At the PBEsol level, Al1 As2 Ga2 In1 N2 (Pm) (+1.5% (001) biaxial strain) shows a density of states within about 0.2 eV of the Fermi energy of 0.026 states/eV per atom, a strain energy of 4.633 meV per atom and a half-trace of the in-plane stress tensor (compression negative) of 2.853 GPa.
At the HSE06 level, Ca2OTe (P4/nmm) shows a calculated min. direct gap of 2.785 eV.